Computed values

formula; symmetry; case; method; remark; result
reaction Sc(N(CH3)2)3* → Sc(CH3NCH2)(N(CH3)2)2* + H* on Al/Sc-terminated Al3Sc(111) precovered with 15.3 Al per nm²; -; 2.03 nm² surface supercell; harmonic transition-state theory on RPBE//rev-vdW-DF2; "the surface itself rearranges; an adsorbed state may be short-lived; the barrier may be far too high, as the path may not begin at the reactant's lowest pose; only an estimate, as no saddle converged; may be too fast, as any rise to the separated fragments isn't counted"; "decadic logarithm of the forward rate coefficient in s⁻¹ at 200 °C -1.1; decadic logarithm of the forward rate coefficient in s⁻¹ at 300 °C 1.3; decadic logarithm of the forward rate coefficient in s⁻¹ at 400 °C 3.0"
cubic C; Fd-3m; substitutional Hg, charge -1, spin 1/2, about C3v symmetry, nucleus: C with 3 C at 1.49 Å and 1 Hg at 1.96 Å, with the most spin; DD-PBE0 on HSE06 geometries; -; "¹³C isotropic hyperfine parameter a_iso 59.6 MHz; axial component b of the carbon-13 hyperfine tensor (A∥ = a + 2b) 51.3 MHz; local spin population from Voronoi analysis 0.407 electrons"
2H-phase MoTe2 (P63/mmc) with 2.08% I-for-Te substitution (dopant concentration 5.4×10²⁰ cm⁻³); -; non-SOC calculation, bulk layered phase, ordered array of charge-neutral dopants, undoped lattice constants from r2SCAN+rVV10; LAK on r²SCAN+rVV10 geometries; not checked against measurements; "Fermi energy measured from the bottom of the conduction band for rigid filling of the undoped host bands with as many electrons 0.125 eV; Fermi-level DOS of the undoped crystal in the rigid-band approximation (RBA) at the same electron density n 6.9e+21 per eV per cm³"
(10-14) NiCl2 with one additional NiCl2 unit; -; reaction Ni* + Cl* + H2(g) → NiH* + HCl(g) at the added Ni atom (originally bonded to 4 Cl), surface unit cell of 1.44 nm²; HSE06-D3(BJ)//r²SCAN+rVV10; "not checked against measurements; another spin state is close in energy; its electronic state is in doubt"; ligand uptake energy (negative = exothermic) 1.47 eV
hexagonal Ti5Si3; P63/mcm; Mn5Si3 structure, under uniaxial tensile stress along [10-10]; r²SCAN; -; "transverse strain along [-12-10] at 1% tensile strain -0.4 %; transverse strain along [-12-10] at 2.5% tensile strain -0.9 %; transverse strain along [-12-10] at 5% tensile strain -1.6 %; transverse strain along [-12-10] at 7.5% tensile strain -2.3 %; transverse strain along [-12-10] at 10% tensile strain -2.9 %; transverse strain along [-12-10] at 12.5% tensile strain -3.5 %"
β-Si3N4(0001) (OH: 6.0 nm⁻², NH: 6.0 nm⁻²); -; "etch step (*N)Si(OH)3 + H2O(g) + H2O(g) → *NH + H2O(g) + Si(OH)4(g) (H2O breaking the last Si-N back bond, with a second H2O as the proton's relay; once the site has reacted with 2 H2O), 1.50 nm² supercell"; r²SCAN+rVV10; "the reference surface relaxed to a lower form; the surface is metastable, as it has a lower form"; "Si-O distance at the transition state (a bond that the reaction forms) 1.78 Å; O-H distance at the transition state (a bond that the reaction forms) 1.09 Å; N-H distance at the transition state (a bond that the reaction forms) 1.36 Å; O-H distance at the TS (shorter of the two bonds cleaved) 1.21 angstrom; O-H bond length at the saddle point, longer of two broken bonds 1.38 angstrom; scissile Si–N bond length in the transition structure 1.97 angstrom"
In2O3 (amorphous); -; O atom (bonded to 4 In at 2.15 to 2.33 Å), pristine, quenched model 5; HSE06 on r²SCAN geometries; "such values missed their lab check; a learned potential made the glass"; oxygen-17 quadrupolar coupling C_Q -2.18 MHz
AlN(10-10), with one NH2 on each top Al and one H on each top N; -; "reaction N-AlCl2* + NH2 → N-AlCl(NH2)* + Cl (ligand's substitution by a radical; following N-H* + AlCl3 → N-AlCl2* + HCl; the grafted Al is bonded to one N and two NH2 of the surface), 0.93 nm² cell"; r²SCAN+rVV10; "not checked against measurements; a barrierless path may exist"; "Ea (from the adsorbed state) 0.49 eV; TS energy relative to isolated reactants 0.23 eV; reverse barrier from the adsorbed products 0.86 eV; overall barrier Eb (biggest climb from any state to a downstream state, up to and including desorption) 1.46 eV"
monoclinic ZrO2; P21/c; Te on the O site, charge +1, spin 1/2, on the O site with 3 Zr at a mean 2.09 Å, about C1 symmetry, nucleus: O with 4 Zr at 2.09 to 2.38 Å, 2.87 Å from the atom with the most spin; HSE; this charge is never the stable one; "¹⁷O HFC principal value Aii (lowest in magnitude) -6.69 MHz; ¹⁷O principal hyperfine coupling constant (middle by magnitude) -6.79 MHz; principal component of A(¹⁷O) with the largest absolute value -12.4 MHz; core spin-polarisation contribution to A_iso(¹⁷O) 1.32 MHz"
4H-SiC; P63mc; B on C's site next to a vacancy of Si, on the hexagonal site of Si and the quasi-cubic site of C, net spin 1 μB at charge +2 and 0 μB at charge +1, in a metastable form at charge +1; DD-r²SCAN; "it has rearranged away from the named sites; a lower state was found; one charge is never the lowest (negative U); the same atoms are lower as another defect; such values missed their lab check"; "vertical transition energy for radiative electron capture, initial charge state +2 1.60 eV; E_abs for electron photoemission to the conduction band from q = +1 (vertical) 2.32 eV; photon energy of vertical emission on hole capture at charge +1, if radiative 1.18 eV; vertical excitation energy from the VBM to the defect level, initial charge state +2 1.90 eV"
pristine Ta(110); -; "surface Ta atom (bonded to 10 Ta, and to 2 O of the adsorbate; level with the adsorbate-free surface's top heavy atom) beside intact adsorbed hexafluoroacetylacetone (enol), adsorbate coverage of 0.81 per nm²"; PBEsol ΔSCF on r²SCAN+rVV10 geometries; its lab check passed, but had no case like this; "Ta 4f7/2 BE (vs. EF, one-point calibration to experiment) 22.29 eV; Ta 4f7/2 BE shift from the substrate signal 0.72 eV"
amorphous 4:1:1 indium-gallium-zinc oxide; -; "O atom (bonded to 2 In and 1 Ga; 3.28 Å from the defect) at interstitial H (charge -1; as a hydroxyl; nearest metals Zn at 2.4 Å, In at 2.6 Å, In at 2.7 Å, In at 3.0 Å and In at 3.3 Å)"; r²SCAN; "such values missed their lab check; a learned potential made the glass; metals trap two of the electrons, and in HSE06 such forms are almost never as stable as charge +1; includes a lasting rearrangement of the glass"; "oxygen-17 quadrupolar coupling C_Q 4.93 MHz; quadrupole asymmetry parameter η 0.04"
*CCHCH2CHCCH2CH2CO + *O → *CCHCH2CHCCHCH2CO + *OH on Pt(111); -; -; harmonic transition-state theory on optB88-vdW//rev-vdW-DF2; the same calculation in rev-vdW-DF2 missed its lab check on barriers; "log10 of the forward rate constant in site⁻¹ s⁻¹ at 200 °C and unit coverages -0.8; log10 of the forward rate constant in site⁻¹ s⁻¹ at 300 °C and unit coverages 1.7; log10 of the forward rate constant in site⁻¹ s⁻¹ at 400 °C and unit coverages 3.5; log10 of the backward rate constant in site⁻¹ s⁻¹ at 300 °C and unit coverages 2.1"
decomposition of adsorbed Si2H6 to adsorbed SiH3SiH2 and adsorbed H on silicon-terminated Mo3Si(110) with 8.9 preadsorbed silicon atoms per square nanometer; -; 1.35 nm² surface supercell; harmonic transition-state theory on optB88-vdW//rev-vdW-DF2; the same calculation in rev-vdW-DF2 missed its lab check on clean surfaces' barriers; "decadic logarithm of the forward rate coefficient in s⁻¹ at 200 °C 5.7; decadic logarithm of the forward rate coefficient in s⁻¹ at 300 °C 6.7; decadic logarithm of the forward rate coefficient in s⁻¹ at 400 °C 7.5; log10 of the backward rate constant in site⁻¹ s⁻¹ at 300 °C and unit coverages 0.4; log10 of the fraction of gas-phase collisions with the surface that lead to reaction at 300 °C -3.6"
alpha-cristobalite SiO2 (101) surface carrying 4.9 × 10¹⁴ single silanols/cm²; -; "band of the C-O stretch of CO bonded to Ru (the higher in wavenumber of 2 such; one mode per cell) at the reacting site after the step O-H* + RuCpEt(CO)2 → O-Ru(C5H5)(CO)2* + C2H6, 1.6 nm² supercell"; r²SCAN+rVV10; "not checked against measurements; the product may have lower forms"; IR intensity per cell from the dynamic dipole normal to the surface 0.1 km/mol
amorphous Ga-Zn oxide (Ga:Zn = 1:2); -; "O atom (neighbours Zn at 1.88 Å (which has 4 O), Zn at 1.89 Å (3 O), Zn at 1.91 Å (4 O); 3.21 Å from the defect) at an O vacancy (charge 0; the missing O was bonded to 1 Ga and 3 Zn; nearest metals Zn at 1.6 Å, Zn at 1.7 Å, Ga at 1.8 Å, Zn at 2.3 Å and Zn at 3.5 Å)"; r²SCAN; "such values missed their lab check; a learned potential made the glass"; "oxygen-17 quadrupolar coupling C_Q 4.62 MHz; quadrupole asymmetry parameter η 0.34"
α-Al2O3; R-3c; C on Al's site, net spin 2 μB at charge +3 and 1 μB at charge +2; DD-r²SCAN; such barriers missed their lab check, and real ones can be far lower; "ΔEb for hole capture, q = +2 (classical, from potential energy curves along the configuration coordinate) 0.01 eV; Marcus barrier for hole capture in charge state +2 0.01 eV"
the intermediate in the aqueous oxidation of the Si-Si bond of SiH(OSiH3)(SiH3)-SiH3 (a cluster model of silicon's native oxide) by H2O2 with NH3; -; "3 further explicit waters, etchant at 1 mol/L, its parts already together, multistep oxidation; at this point: adduct"; B3LYP-D4/C-PCM; -; Si–Si(leaving group) distance 2.356 angstrom
ZrN(100) from a bare start, with 1.2 N per nm² substituted, each by 3 Cl; -; reaction N(surface) + 3 HCl(g) → 3 Cl(surface) + NH3(g), surface unit cell of 0.84 nm²; rev-vdW-DF2//r²SCAN+rVV10; not checked against measurements; average reaction energy from zero to this coverage -4.27 eV
near-interface W_Ga plus F in an a-HfO2/a-InGaZnO4 stack; -; 1.4 angstroms inside the InGaZnO4 (amorphous) from interface 1; TASK; "one site in one model; shallow levels aren't counted; includes a wider rearrangement of the stack"; equilibrium charge state over the entire bandgap of amorphous InGaZnO4 2 e
zinc-blende GaSb; F-43m; Si on Sb's site next to a vacancy of Sb, charge +2, Cs symmetry, local vibrational mode: the 2nd highest of 3; r²SCAN; -; "KE(defect Si)/KE(mode) 0.80; fraction of the mode's kinetic energy on a Ga atom 2.42 Å from the defect's Si atom (larger fraction of 2 such atoms) 0.10; mode KE fraction on one Ga at 2.42 Å from defect Si (lower of 2 values) 0.10; displacement angle θ relative to ⟨110⟩ (defect Si) 0 deg"
amorphous In-Ga-Zn oxide (In:Ga:Zn = 2:1:3); -; O atom (neighbours Zn at 2.01 Å (which has 4 O), In at 2.14 Å (5 O), In at 2.14 Å (5 O), In at 2.37 Å (5 O)), defect-free, quenched sample 2, 1 eV broadening, energy scale calibrated to ZnO's measured peak; r²SCAN with a full core hole; "such values missed their lab check; a learned potential made the glass"; "photon energy at which the O K-edge absorption cross section first reaches 0.25 Mb 531.63 eV; center of gravity of the O K-edge absorption from 528 to 548 eV 538.00 eV; position of the 1st of 3 absorption peaks at the O K edge 533.0 eV; O K-edge XAS peak position (peak 2 of 3) 536.9 eV; oxygen K-edge NEXAFS peak position (3rd peak out of 3) 538.8 eV"
atomic H on the (110) facet of IrAl terminated by both Al and Ir, precovered with 2.9 CH2CHCH2 per square nanometre; -; 1.02 nm² surface supercell; rev-vdW-DF2; this method missed its lab check on clean surfaces; "ΔE_form, H2(g) reference -0.67 eV; weakening of adsorption relative to the clean surface (positive if weaker) -0.05 eV"
adsorbate-free rutile-type SnO2(110); -; ordered monolayer of the alcohol C18H38O (R-OH → RO* + H*, R = octadecyl, H* on a surface anion), 3.11 × 10¹⁴ molecules/cm², 2 per cell; optB88-vdW on rev-vdW-DF2 geometries; "this kind of calculation missed its lab check; sensitive to the slab's thickness; such changes were mostly too negative"; surface-dipole contribution to the work function change on coating (vacuum-level step, no band bending) -1.20 eV